We ran DFT (PBEsol) on NbPtAu (space group Cmcm, #63) and found that its volume is 16 Å³/atom. We ran DFT (PBEsol) on Y3AlN (space group Cmcm) and found that its volume is 21 Å³/atom.